β-Si$_3$N$_4$(0001) (θ_F = 6.0 nm⁻², θ_NH = 6.0 nm⁻²), reaction Si* + F* + CH3OH(g) → Si(OCH3)* + HF(g) at a top Si atom (originally bonded to 3 N and 1 F), 1.50 nm² supercell by HSE06-D3(BJ)//r2SCAN+rVV10 (remark: not checked against measurements) → ΔE$_{rxn}$ for the ligand-uptake step 0.33 eV
rutile-structured SnO$_2$(110) after surface fluorination to 9.3 F/nm², reaction Sn* + F* + SiH4(g) → SnH* + SiH3F(g) at a top Sn atom (originally bonded to 5 O and 1 F), 1.29 nm² supercell by RPBE//r2SCAN+rVV10 (remark: not checked against measurements; a state may be metastable; sensitive to the slab's thickness) → ΔE$_{rxn}$ for the ligand-uptake step -0.72 eV
(100) HfF$_4$ with one additional HfF$_4$ unit, reaction Hf(PMe3)* + PMe3(g) → Hf(PMe3)2* at the added Hf atom (originally bonded to 6 F), 1.52 nm² supercell by rev-vdW-DF2//r2SCAN+rVV10 (remark: not checked against measurements; a state may be metastable) → ΔE$_{rxn}$ for the ligand-uptake step -1.12 eV
F-terminated m-HfO$_2$(-111) (18.3 F nm⁻²), reaction Hf* + F* + H2(g) → HfH* + HF(g) at a top Hf atom (originally bonded to already come out onto the surface, 6.3 Å from its site, and has 6 F), reconstructed surface, 1.31 nm² cell by r2SCAN+rVV10 (remark: not checked against measurements; the surface has many rebuilt forms, and lower ones may exist; the surface is metastable, as it has a lower form) → ΔE$_{rxn}$ for the ligand-uptake step 2.26 eV
fluorinated β-Ga$_2$O$_3$(010) with 11.6×10¹⁴ F/cm², reaction Ga(CH3)* + F* + Al(CH3)3(g) → Ga(CH3)2* + AlF(CH3)2(g) at a top Ga atom (originally bonded to 3 F and 2 O), 1.37 nm² supercell by r2SCAN+rVV10 (remark: not checked against measurements; a state may be metastable; the surface is metastable, as it has a lower form) → ΔE$_{rxn}$ for the ligand-uptake step 0.15 eV
F-terminated m-ZrO$_2$(-111) (18.0 F nm⁻²), reaction ZrBr2* + F* + SiBr4(g) → ZrBr3* + SiFBr3(g) at a top Zr atom (originally bonded to already come out onto the surface, 6.4 Å from its site, and has 6 F), reconstructed surface, 1.33 nm² cell by HSE06-D3(BJ)//r2SCAN+rVV10 (remark: not checked against measurements; a state may be metastable; the surface has many rebuilt forms, and lower ones may exist; the surface is metastable, as it has a lower form) → ΔE$_{rxn}$ for the ligand-uptake step -0.29 eV
fivefold-coordinated site on ScF$_3$(100), reaction Sc(OCH3)2* + F* + CH3OH(g) → Sc(OCH3)3* + HF(g) at a top Sc atom (originally bonded to 5 F), 1.62 nm² supercell by rev-vdW-DF2//r2SCAN+rVV10 (remark: not checked against measurements; a state may be metastable) → ΔE$_{rxn}$ for the ligand-uptake step 0.83 eV
InF3(01-12), reaction In(C2H5)2* + F* + C2H6(g) → In(C2H5)3* + HF(g) at a top In atom (originally bonded to 6 F), 1.17 nm² cell by r2SCAN+rVV10 (remark: not checked against measurements; a ligand is more a radical than an anion; a state may be metastable; electrons also move or pair; its electronic state is in doubt) → ΔE$_{rxn}$ for the ligand-uptake step 3.50 eV